DFT results

crystal	method	remark	result
amorphous B69Y31 oxide	r2SCAN	a learned potential made the glass	static dielectric constant ε0 8.56
glassy Hf0.52Y0.34Al0.14O1.76	r2SCAN	a learned potential made the glass	static dielectric constant ε0 19.0
amorphous Hf49Zr31Y11Si9 oxide	r2SCAN with HSE06's shift	a learned potential made the glass	calculated Eg (Tauc) 5.33 eV; real part of the refractive index at 633 nm 2.058
glassy Zr0.81Sc0.19Ox	r2SCAN with HSE06's shift	a learned potential made the glass	calculated Eg (Tauc) 5.13 eV; real part of the refractive index at 633 nm 2.196
amorphous Si95B5 oxynitride with 62% N	r2SCAN	a learned potential made the glass	static dielectric constant ε0 6.71
amorphous Si56H31N13 at 2.014 g/cm³	r2SCAN with HSE06's shift	a learned potential made the glass; this method failed a lab check: refractive index	real part of the refractive index at 633 nm 3.025
glassy indium gallium oxide (In0.81Ga0.19O1.5)	r2SCAN	a learned potential made the glass	static dielectric constant ε0 15.9
glassy Se0.77Ge0.15Te0.08	r2SCAN with HSE06's shift	a learned potential made the glass	real part of the refractive index at 1550 nm 2.704
glassy SiH (atomic ratio Si:H = 68:32, density 2.124 g/cm³)	r2SCAN with HSE06's shift	a learned potential made the glass; this method failed a lab check: refractive index	real part of the refractive index at 633 nm 3.552
glassy As0.36S0.36Ge0.28	r2SCAN with HSE06's shift	a learned potential made the glass; this method failed a lab check: Tauc gap, between like materials	calculated Eg (Tauc) 1.24 eV
glassy S0.705Ge0.18Te0.115	r2SCAN+D3	a learned potential made the glass	formation energy E_f -0.115 eV/atom
amorphous H46B44C10 at 1.953 g/cm³	r2SCAN with HSE06's shift	a learned potential made the glass; this method failed a lab check: refractive index	real part of the refractive index at 633 nm 2.787
glassy Hf0.6Ti0.4Ox	r2SCAN	a learned potential made the glass	static dielectric constant ε0 20.8
glassy Sn0.42In0.27Zn0.25Ga0.06O1.58	r2SCAN	a learned potential made the glass	static dielectric constant ε0 14.4
glassy Al0.3Si0.26La0.22Na0.22O1.41	r2SCAN+rVV10	a learned potential made the glass	density 3.685 g/cc; E-modulus 74.9 GPa; ⟨CN_cation⟩ 5.01; average nearest-neighbor bond length 2.115 angstrom; ΔEf -3.15 eV/atom
glassy Al0.57Y0.33Ti0.1O1.55	r2SCAN	a learned potential made the glass	static dielectric constant ε0 13.2
glassy Te0.51Sb0.18Ge0.16P0.15	r2SCAN with HSE06's shift	a learned potential made the glass	real part of the refractive index at 1550 nm 4.917
glassy Ti0.68La0.32O1.84	r2SCAN+rVV10	a learned potential made the glass	density 4.928 g/cc; E-modulus 108 GPa; ⟨CN_cation⟩ 6.48; average nearest-neighbor bond length 2.187 angstrom; ΔEf -3.51 eV/atom
glassy Sn0.42Ga0.33Zn0.25O1.58	r2SCAN	a learned potential made the glass	static dielectric constant ε0 14.0
glassy Zn0.6Ga0.4O1.2	r2SCAN with HSE06's shift	a learned potential made the glass	real part of the refractive index at 633 nm 1.962
glassy Zr0.71Nb0.19Ta0.1O2.15	r2SCAN with HSE06's shift	a learned potential made the glass	calculated Eg (Tauc) 4.45 eV; real part of the refractive index at 633 nm 2.213
amorphous Y79Al21 oxynitride with 7% N	r2SCAN	a learned potential made the glass	static dielectric constant ε0 18.1
glassy Se0.71As0.29	r2SCAN+rVV10	a learned potential made the glass	density 4.345 g/cc; E-modulus 14.1 GPa; average coordination number Z 2.29; average nearest-neighbor bond length 2.410 angstrom; ΔEf 0.00249 eV/atom
glassy Sb0.39Se0.37Te0.24	r2SCAN+rVV10	a learned potential made the glass	density 5.482 g/cc; E-modulus 20.7 GPa; average nearest-neighbor bond length 2.739 angstrom; ΔEf -0.118 eV/atom
glassy Hf0.39Ta0.31Y0.3O2	r2SCAN with HSE06's shift	a learned potential made the glass	calculated Eg (Tauc) 5.00 eV; real part of the refractive index at 633 nm 2.073
glassy gallium tin indium oxide (Sn/(Ga+Sn+In) = 0.33, In/(Ga+Sn+In) = 0.27)	r2SCAN	a learned potential made the glass	static dielectric constant ε0 13.4
glassy Ta0.54Nb0.21Zr0.15Hf0.1O2.38	r2SCAN	a learned potential made the glass	static dielectric constant ε0 21.4
a-Fe0.46Co0.32B0.15Zr0.07	r2SCAN	a learned potential made the glass	density 7.702 g/cc; average coordination number Z 12.3; average nearest-neighbor bond length 2.535 angstrom; ΔEf -0.0161 eV/atom
glassy Si0.85Na0.15Ox	r2SCAN+rVV10	a learned potential made the glass	density 2.250 g/cc; E-modulus 61.4 GPa; ⟨CN_cation⟩ 4.12; average nearest-neighbor bond length 1.758 angstrom; ΔEf -2.91 eV/atom
glassy silicon aluminum boron oxynitride (Si0.6Al0.2B0.2O0.554N0.831)	r2SCAN+rVV10	a learned potential made the glass	density 2.725 g/cc; E-modulus 165 GPa; ⟨CN_cation⟩ 3.84; average nearest-neighbor bond length 1.691 angstrom; ΔEf -1.76 eV/atom
amorphous Si86B14 oxynitride with 85% N	r2SCAN+rVV10	a learned potential made the glass	density 2.903 g/cc; E-modulus 218 GPa; ⟨CN_cation⟩ 3.88; average nearest-neighbor bond length 1.700 angstrom; ΔEf -1.26 eV/atom
amorphous Si58Al28Y14 oxynitride with 22% N	a learned potential	-	density 3.062 g/cc; atomic density 78.50 atoms/nm³; ⟨CN_cation⟩ 4.427